We ran DD-RSH-CAM on Pt_i in InAl7N8 in Cm (alloy with an ordered atomic arrangement) (remark: a lower state may be missing; spin-orbit coupling matters here, and is left out; less sure for a partly filled d or f shell; this method missed its lab check) and found that its (+1/0) thermodynamic transition level above the valence band edge is 1.84 eV and its (+1/0) thermodynamic transition level below the conduction band edge is 3.37 eV.
When a C_Si-V_Si pair in 4H-carborundum in P6_3mc (most favourable atomic arrangement for each defect charge) is calculated with hybrid DFT (HSE06) (remark: the spin is unsure; not checked against measurements), the (-1/-2) thermodynamic transition level above the valence band edge is 2.34 eV, the linear pressure coefficient of ε(-1/-2) − E_VBM is 5 meV/GPa and the pressure coefficient of the (-1/-2) transition level relative to the conduction band, as depth below the CBM is -3 meV/GPa.
When Pt_Y in trigonal yttrium oxide fluoride is calculated with DD-RSH-CAM (remark: spin-orbit coupling matters here, and is left out; less sure for a partly filled d or f shell; the carriers may be the host's own; a charge may not be stable; the host's gap may be too wide), the (+3/+2) thermodynamic transition level above the valence band edge is 1.48 eV and the (+3/+2) thermodynamic transition level below the conduction band edge is 7.05 eV.
When Ag_i in GaAl7N8 in Cm (alloy with an ordered atomic arrangement) is calculated with DD-RSH-CAM (remark: a lower state may be missing; less sure for a partly filled d or f shell; not converged with the cell's size; this method missed its lab check), the (+2/+1) thermodynamic transition level above the valence band edge is 0.95 eV, the (+2/+1) thermodynamic transition level below the conduction band edge is 5.03 eV, the (+1/-1) thermodynamic transition level above the valence band edge is 5.19 eV and the (+1/-1) thermodynamic transition level below the conduction band edge is 0.79 eV.
When Na replacing Sc in cubic scandium oxide in Ia-3, no. 206 (lattice site of multiplicity 8 and Wyckoff letter a, bonded to 6 O, bond lengths averaging 2.12 Å) is calculated with r²SCAN with HSE06 band edges + a polaron self-interaction correction (remark: a charge may not be stable; the host's gap may be too narrow; the carriers probably lie mostly on the host's atoms), the (-1/-2) thermodynamic transition level above the valence band edge is 1.28 eV and the (-1/-2) thermodynamic transition level below the conduction band edge is 4.41 eV.
When Ir_Ti in rutile titania (net spin moment: 2 μB for charge +3, 3 μB for charge +2) is calculated with HISS (remark: the spin is unsure; depends on the cell's size; the host itself traps this carrier about as well; this method missed its lab check), the (+3/+2) thermodynamic transition level above the valence band edge is 0.59 eV and the (+3/+2) thermodynamic transition level below the conduction band edge is 3.57 eV.
We ran hybrid DFT (HSE06) on Fe on Mg's site in MgZn3Se4 in P-43m (an ordered alloy) (remark: less sure for a partly filled d or f shell; the host's gap may be too narrow; this method missed its lab check) and found that its (+1/0) thermodynamic transition level above the valence band edge is 0.51 eV and its (+1/0) thermodynamic transition level below the conduction band edge is 2.13 eV.
When P_i in Al4Sb3As in P-43m (alloy with an ordered atomic arrangement) is calculated with DD-RSH-CAM (remark: a lower state may be missing; the guest may have taken a host atom's site; spin-orbit coupling matters here, and is left out; a charge may not be stable; this method missed its lab check), the (+3/+1) thermodynamic transition level above the valence band edge is 0.26 eV and the (+3/+1) thermodynamic transition level below the conduction band edge is 1.21 eV.
We ran DFT (r2SCAN) on Mg_Cu in cuprite dicopper oxide (net spin moment: 0 μB for charge +1, 1 μB for charge 0) (remark: it has rearranged away from the named sites; depends on the cell's size; this method missed its lab check) and found that its (+1/0) thermodynamic transition level above the valence band edge is 0.55 eV and its (+1/0) thermodynamic transition level below the conduction band edge is 0.24 eV.
When Ru_Ge in Ge4SeS3 in P-1 (alloy with ordered site occupancy, 2i crystallographic site with 3 adjacent sulfur atoms, 2.44 Å away on average) is calculated with hybrid DFT (HSE06) (remark: less sure for a partly filled d or f shell; a charge may not be stable), the (0/-1) thermodynamic transition level above the valence band edge is 1.17 eV, the (0/-1) thermodynamic transition level below the conduction band edge is 0.47 eV, the (-1/-2) thermodynamic transition level above the valence band edge is 1.31 eV and the (-1/-2) thermodynamic transition level below the conduction band edge is 0.33 eV.
When a Hf_Ga-V_Ga pair in monoclinic gallia (first Ga site 4-coordinate by O, mean 1.84 Å, second Ga site 4-coordinate by O, mean 1.84 Å, spin-only moments 1 μB (charge +1) and 2 μB (charge 0), charge +1 in a higher-lying local minimum) is calculated with DD-r²SCAN (remark: it has rearranged away from the named sites; one charge is never the lowest (negative U); may be a broken-symmetry spin state; its two charges lie on unlike sites), the (+1/0) thermodynamic transition level above the valence band edge is 1.03 eV and the (+1/0) thermodynamic transition level below the conduction band edge is 4.51 eV.
We ran r²SCAN+rVV10 with HSE06 band edges on Sb on Mg's site in Mg3CdTe4 in P-43m (an ordered alloy) (remark: spin-orbit coupling matters here, and is left out; the host's gap may be too narrow) and found that its (+1/0) thermodynamic transition level above the valence band edge is 1.72 eV, its (+1/0) thermodynamic transition level below the conduction band edge is 1.03 eV, its (0/-1) thermodynamic transition level above the valence band edge is 2.28 eV and its (0/-1) thermodynamic transition level below the conduction band edge is 0.48 eV.
We ran r²SCAN with HSE06 band edges on Co_Zr in antiferroelectric lead zirconium oxide (remark: less sure for a partly filled d or f shell; a charge may not be stable; the host's gap is unsure; this method missed its lab check) and found that its (+1/0) thermodynamic transition level above the valence band edge is 0.62 eV, its (+1/0) thermodynamic transition level below the conduction band edge is 3.24 eV, its (0/-1) thermodynamic transition level above the valence band edge is 0.78 eV and its (0/-1) thermodynamic transition level below the conduction band edge is 3.08 eV.
We ran DD-RSH-CAM on N_i in InAl3P4 in P-43m (alloy with an ordered atomic arrangement) (remark: a lower state may be missing; this method missed its lab check) and found that its (+1/0) thermodynamic transition level above the valence band edge is 0.88 eV, its (+1/0) thermodynamic transition level below the conduction band edge is 1.67 eV, its (0/-1) thermodynamic transition level above the valence band edge is 1.45 eV and its (0/-1) thermodynamic transition level below the conduction band edge is 1.10 eV.
When Te on As's site next to a vacancy of As in zinc-blende GaAs in F-43m (net spin 1 μB at charge +1 and 0 μB at charge 0) is calculated with HISS (remark: one charge is never the lowest (negative U); this method missed its lab check), the (+1/0) thermodynamic transition level above the valence band edge is 0.64 eV and the (+1/0) thermodynamic transition level below the conduction band edge is 1.07 eV.
We ran DFT (r2SCAN) on Ge on La's site next to Ge on La's site in hexagonal La2O3 in P-3m1 (in its lowest form at each charge) (remark: the pair may not be bound; not checked against measurements) and found that its (+2/0) thermodynamic transition level above the valence band edge is 2.14 eV, its linear pressure coefficient of ε(+2/0) − E_VBM is -9 meV/GPa and its pressure coefficient of the (+2/0) transition level relative to the conduction band, as depth below the CBM is 11 meV/GPa.
We ran DD-RSH-CAM on Re_Y in YAl3N4 in Cm (alloy with an ordered atomic arrangement) (remark: spin-orbit coupling matters here, and is left out; less sure for a partly filled d or f shell; the carriers may be the host's own; a charge may not be stable) and found that its (+4/+3) thermodynamic transition level above the valence band edge is 0.59 eV and its (+4/+3) thermodynamic transition level below the conduction band edge is 3.67 eV.
When interstitial Ni in amorphous GeSe (cell average, taking the minimum-energy configuration from each cell) is calculated with DFT (r2SCAN) (remark: not checked against measurements; a learned potential made the glass), the (0/-1) thermodynamic transition level above the valence band edge is 0.80 eV.
We ran DFT (r2SCAN) on interstitial Ru in amorphous WO3 (cell average, taking the minimum-energy configuration from each cell) (remark: not checked against measurements; a learned potential made the glass) and found that its (+4/+3) thermodynamic transition level above the valence band edge is 1.29 eV and its (+3/+2) thermodynamic transition level above the valence band edge is 1.95 eV.
When a C_O-Li_i pair in α-quartz silicon dioxide in P3_221 (μ_tot(q = +2) = 1 μB, μ_tot(q = +1) = 2 μB, q = +2 in a metastable atomic configuration) is calculated with hybrid DFT (HSE06) (remark: one charge is never the lowest (negative U); it has rearranged away from the named sites; the pair isn't bound at some charges), the (+2/+1) thermodynamic transition level above the valence band edge is 0.80 eV and the (+2/+1) thermodynamic transition level below the conduction band edge is 7.02 eV.
We ran rev-vdW-DF2 on the Al_W-V_Se defect pair in a free-standing 2H-WSe2 monolayer (remark: such values missed their lab check) and found that its (-1/-2) thermodynamic transition level above the valence band edge is 1.94 eV, its (-1/-2) thermodynamic transition level below the conduction band edge is -0.34 eV and its (-1/-2) charge transition level relative to the vacuum level is -3.38 eV.
When a vanadium dopant on a dysprosium site in cubic dysprosium(III) oxide (Wyckoff position 24d, coordinated by 6 O at an average distance of 2.28 Å) is calculated with G0W0 from r²SCAN + r²SCAN relaxation energies (remark: less sure for a partly filled d or f shell; the host's gap may be too narrow; not converged with the cell's size; not checked against measurements), the (+2/+1) thermodynamic transition level above the valence band edge is 2.23 eV.
When a Sr_Hf-V_O pair in polar orthorhombic hafnium dioxide in Pca2_1 (most favourable atomic arrangement for each defect charge) is calculated with DFT (r2SCAN) (remark: not checked against measurements), the (0/-1) thermodynamic transition level above the valence band edge is 3.48 eV, the linear pressure coefficient of ε(0/-1) − E_VBM is 3 meV/GPa and the pressure coefficient of the (0/-1) transition level relative to the conduction band, as depth below the CBM is 8 meV/GPa.
We ran HSE06 + a hydrogenic model with r²SCAN's band mass on In_Zn in MgZn7Se8 in F-43m (ordered compound, not a random alloy, Wyckoff site 4b, 4 × Se at d_avg = 2.47 Å) (remark: the host's gap may be too narrow; this method missed its lab check) and found that its (+1/0) thermodynamic transition level above the valence band edge is 2.47 eV and its (+1/0) thermodynamic transition level below the conduction band edge is 0.02 eV.
When Se_O in bixbyite indium sesquioxide (net spin moment: 0 μB for charge +6, 1 μB for charge +5) is calculated with HISS (remark: it has rearranged away from the named sites; one charge is never the lowest (negative U); an unsure charge correction; this method missed its lab check), the (+6/+5) thermodynamic transition level above the valence band edge is 1.61 eV and the (+6/+5) thermodynamic transition level below the conduction band edge is 1.93 eV.
When a Cu_Zn-V_O pair in wurtzite zinc(II) oxide (net spin moment: 1 μB for charge +2, 0 μB for charge +1) is calculated with hybrid DFT (HSE06), the (+2/+1) thermodynamic transition level above the valence band edge is 1.63 eV and the (+2/+1) thermodynamic transition level below the conduction band edge is 0.92 eV.
When K_Si in hafnium orthosilicate in I4_1/amd is calculated with G0W0 from r²SCAN + r²SCAN relaxation energies (remark: a charge may not be stable; the host's gap may be too narrow; the carriers probably lie mostly on the host's atoms; not converged with the cell's size; not checked against measurements), the (+1/0) thermodynamic transition level above the valence band edge is 2.98 eV and the (0/-1) thermodynamic transition level above the valence band edge is 2.52 eV.
We ran r²SCAN+rVV10 on r²SCAN geometries on interstitial In in a-SiCN:H with 21 at.% H (cell average, taking the minimum-energy configuration from each cell) (remark: not checked against measurements; the glass is a bond-switching model; the guest binds to a flaw of the glass in some cells) and found that its (+3/+1) thermodynamic transition level above the valence band edge is 0.18 eV.
When W on Ge's site in diamond-cubic Ge in Fd-3m (net spin 2 μB at charge 0 and 1 μB at charge -1) is calculated with DFT (r2SCAN) (remark: the spin is unsure; one charge would lose its carrier to a band; this method missed its lab check), the (0/-1) thermodynamic transition level above the valence band edge is 0.54 eV and the (0/-1) thermodynamic transition level below the conduction band edge is -0.09 eV.
When Pt_Zn in zincblende zinc(II) selenide in F-43m is calculated with r²SCAN with HSE06 band edges (remark: spin-orbit coupling matters here, and is left out; less sure for a partly filled d or f shell; the host's gap may be too narrow), the (+1/0) thermodynamic transition level above the valence band edge is 0.66 eV, the (+1/0) thermodynamic transition level below the conduction band edge is 1.76 eV, the (0/-1) thermodynamic transition level above the valence band edge is 1.70 eV and the (0/-1) thermodynamic transition level below the conduction band edge is 0.72 eV.
When Mn on Nb's site in ferroelectric LiNbO3 in R3c is calculated with DD-RSH-CAM (remark: less sure for a partly filled d or f shell; a charge may not be stable; this method missed its lab check), the (+2/+1) thermodynamic transition level above the valence band edge is 2.14 eV, the (+2/+1) thermodynamic transition level below the conduction band edge is 4.05 eV, the (+1/0) thermodynamic transition level above the valence band edge is 2.22 eV, the (+1/0) thermodynamic transition level below the conduction band edge is 3.98 eV, the (0/-1) thermodynamic transition level above the valence band edge is 2.35 eV and the (0/-1) thermodynamic transition level below the conduction band edge is 3.84 eV.
We ran G0W0 from r²SCAN + r²SCAN relaxation energies on Se_F in fluorite calcium difluoride (remark: an unsure finite-size correction; a charge may not be stable; the host's gap may be too narrow; not converged with the cell's size; not checked against measurements) and found that its (+3/+2) thermodynamic transition level above the valence band edge is 4.14 eV.